DFT results

Li₂NaI₃Br₆ (C2/m)
functional: PET-OMat-S (machine-learned potential)
volume: 34.7 Å³/atom

PbSnHg₂As₄ (I-42m), at the lattice parameters of Hg₂SnGeAs₄
functional: r2SCAN+SOC
density of states within about 0.2 eV of the Fermi level: 0.092 states/eV per atom

SnGeSi₄ (P3m1), uniaxial [0001] strain of -0.8%
functional: r²SCAN
lowest optical phonon at the zone centre (negative if imaginary): 42.19 cm⁻¹

CuRuMo₂ (Fm-3m)
functional: PBEsol
remark: doubtful: the cell is unstable against strain in DFT
elastic constant C11: 181.7 GPa
elastic constant C12: 296.2 GPa
elastic constant C44: 92.98 GPa

K₂FCl (R-3m)
functional: PBEsol
remark: without LO-TO splitting
highest zone-center phonon: 198 cm-1

RbSnSb (R3m)
functional: r²SCAN
hole mass (harmonic mean over directions): 0.281 m_e

Cu₂Nb (I4/mmm)
functional: BEEF-vdW
volume: 14.3 Å³/atom

Mg2Zn2S3Te (Amm2), -3.6% uniaxial strain along [010], other dimensions held
functional: MACE-MPA-0 (machine-learned potential)
energy relative to the unstrained cell: 9.143 meV/atom
uniaxial stress, positive in tension: -3.478 GPa

Fe₅Hf (F-43m)
functional: LDA
magnetic moment: 1.70 μB/atom

ZnCd4SSeTe3 (Cm), on the lattice of Mg4ZnSSeTe3
functional: HSE06
calculated band gap: 1.41 eV

BeZnCd2S2Se2 (Pm)
functional: r²SCAN
static dielectric constant: 9.3

spinel Ga₂ZnO₄
functional: PET-OMat-S (machine-learned potential)
volume: 10.8 Å³/atom

ScSrSb (I4/mmm)
functional: PBEsol
elastic constant C33: 89.41 GPa
elastic constant C44: 24.39 GPa
Poisson's ratio (Hill average): 0.252
longitudinal speed of sound in a polycrystal: 4.195 km/s
transverse speed of sound in a polycrystal: 2.416 km/s
elastic Debye temperature: 259.3 K

Zn₃NiIr₂Ti₃ (P-62m), at the lattice parameters of Ti₃Ir₂NiAl₃
functional: r²SCAN
resistivity at 300 K: 114.5 μΩ cm

Nb₃Ta₃CN₂ (P3m1)
functional: PBEsol
resistivity at 300 K: 21.8 μΩ cm

defect stannite In₂ZnSe₄ (I-42m)
functional: N12
remark: doubtful
static dielectric constant: 11.0